[HSE06 hybrid DFT] BaSrCaMgCd2Sb2As2 (Cm), 2 + 2 superlattice: average bond length from Ba to its 11 closest atoms = 3.670 Å, average bond length from Sr to its 11 closest atoms = 3.620 Å